Compound & System & Theory & Remark & Defect formation energy at the boundary minus that of the same defect in bulk WSi2 [eV] \\
\hline
diffusion of the pair of substitutional S and a vacancy on Si sites along the (211) twin boundary in C11b WSi2 & - & r2SCAN meta-GGA & not checked against measurements & -1.72 \\
diffusion of the Si vacancy along the coincidence interface of tetragonal WSi2(110) with Ti-terminated TiN(111) & matched at 4:9 surface cells, rotated by 0.2°, TiN strained by 1.2% and 0.4% & DFT (PBEsol) & the same calculation in r2SCAN missed its lab check; an idealized interface & -0.96 \\
diffusion of the Si vacancy along the coincidence interface of tetragonal WSi2(110) with Si-terminated 3C-SiC(111) & matched at 4:9 surface cells, rotated by 0.2°, SiC strained by -1.7% and -2.5% & DFT (PBEsol) & the same calculation in r2SCAN missed its lab check; an idealized interface & -0.20 \\